formula	case	method	remark	Ti 2p3/2 binding energy (referenced to the vacuum level of the adsorbate-free surface, calibrated to one measured line) [eV]
hydroxylated anatase TiO₂(001) slab with 4.7 terminally bound OH per nm² of surface	surface Ti atom (bonded to 5 O, and to O of the adsorbate; 1.5 Å below the adsorbate-free surface's top heavy atom) beside adsorbed atomic O, coverage 0.78 per nm²	r2SCAN ΔSCF on r2SCAN+rVV10 geometries	the real surface's full reconstruction is left out; its calibration, in a metal, may not carry over; a bond of the surface opens; less sure for a transition metal in a compound	463.15